First-principles data

Formula; Case; Theory; Remark; Result
Se_S point defect in suspended monolayer 1T-SnS₂; -; rev-vdW-DF2; "a lower bound, as the guest's own compounds aren't counted; not checked against measurements"; "formation energy when neutral (Sn-rich, with Se from solid Se) -0.38 eV; formation energy when neutral (S-rich, with Se from solid Se) 0.18 eV"
w-AlN with 6.25% Hf and 2.08% compensating vacancies on the cation sublattice; (0001) film, -3% biaxial strain, one Al₄₄Hf₃N₄₈ SQS; LDA; not checked against measurements; "lattice constant a 3.029 Å; lattice constant c 5.063 Å"
dried amorphous SiO₂ surface exposing strained Si sites (free OH density 1.4 nm⁻²); "reaction [C6H6N]* + Ru(tmm)(CO)3 → [C6H6N]Ru(tmm)(CO)2* + CO (Ru(tmm)(CO)3 = tricarbonyl(trimethylenemethane)ruthenium) at a full inhibitor layer of aniline (bound by aniline → C6H6N* + H*; 1.4 per nm²), less one molecule per cell,, lateral cell area: 1.45 nm²"; ωB97M-V//r2SCAN+rVV10; "not checked against measurements; one patch of a glass that a learned potential made; the slab has a lower form"; reaction energy (from the separated reactants to the adsorbed products) 0.87 eV
Ga-doped layered hexagonal Al₀.₇₅Sc₀.₂₅N (8.33% of cation sites, layers held flat); epitaxial constraint: wurtzite-phase (0001), biaxial strain 0%, single quasirandom configuration, Al₃₂Sc₁₂Ga₄N₄₈; PBEsol; not checked against measurements; "lattice constant a 3.229 Å; lattice constant c 4.495 Å"